Computed values

Compound, Symmetry, System, experiment, Method, Remark, Result
monoclinic Ga2O3, -, "(100) surface, 11.9 Å film", "bulk Ga2O3 (β, C2/m): optical gap = 4.7 eV (single crystal, (100) face, UV transmission)", GGA-PBE, -, calculated band gap E_g 2.17 eV
cubic BaO6ScSrTa, No. 216, -, -, HSE, doubtful: it includes the strain energy of another functional's geometry, enthalpy of mixing ΔH_mix from the Fm-3m end members Ba2ScTaO6 and Sr2ScTaO6 4.950 meV/atom
FeB-type HfSi, No. 62, "substitutional Zr impurity at the Hf site, 1 in 16", -, r²SCAN, -, "cell length a 6.875 Å; lattice parameter b 3.774 Å; cell length c 5.232 Å; doped-site bond distance d_avg, averaged over the 7 nearest neighbours 2.757 Å; lattice volume change on a per-atom basis 0.269 %"
monoclinic Ba5S12Sr3Zn4, No. 6, -, -, GGA-PBE, -, ΔE_f -1.66 eV/atom
rhombohedral Cd5S3Se2, No. 160, "(11-20) surface, 8.5 Å film", -, PBE+D3(BJ), -, calculated minimum direct energy gap 1.706 eV
wurtzite ZnS, P63mc, -, "band gap = 3.91 eV (2H, 2 K, gap at Gamma)", HSE06@PBE, -, calculated minimum direct energy gap 3.219 eV
LaSbTe, P4/nmm, "neutral Te vacancy, 24-atom cell", -, AM05, doubtful, N(E) within ~0.4 eV of E_F 0.264 states/eV per atom
In3GaAl2P2As4, Pm, -, -, GGA-PBEsol, -, harmonic average of the effective mass of holes over crystal directions 0.112 m₀; enthalpy of mixing ΔH_mix from the Pm end members Ga2AlPAs2 and In2AlPAs2 6.277 meV/atom
HfSn2S5Se, Cm, "sheet, 2 layers", -, rev-vdW-DF2, -, electron band mass 1.07 m₀
rhombohedral GeN4Si2, No. 160, "neutral antisite Si on the Ge sublattice (6-fold site), 28-atom cell, from the pure elements", -, r²SCAN, doubtful: it includes the strain energy of another functional's geometry, defect formation energy -2.54 eV
monoclinic MoReS8Ta2, No. 8, -, -, PET-OMat-S (machine-learned potential), doubtful: it includes the strain energy of another functional's geometry, ΔE_f -0.90 eV/atom
rhombohedral Ba3CaK2Sr2, No. 160, -, -, PET-OMAD-S (machine-learned potential), -, bulk modulus K 8 GPa
orthorhombic HfPtSi2, No. 26, -, -, LDA, -, N(E) within ~0.2 eV of E_F 0.472 states/eV per atom
tetragonal InRbTe2, No. 140, "(101) surface, 5.6 Å film", -, GGA-PBEsol, -, surface energy σ 0.14 J/m²
LaNi2Ge2, I4/mmm, "(100) surface, 6.2 Å film", -, PW91, doubtful: it includes the strain energy of another functional's geometry, surface energy σ 1.40 J/m²
MgO2Zn, -, "(010) slab, about 11 Å thick ({10-10} on the underlying hexagonal axes)", -, HSE06@PBE, -, VBM depth below vacuum 6.68 eV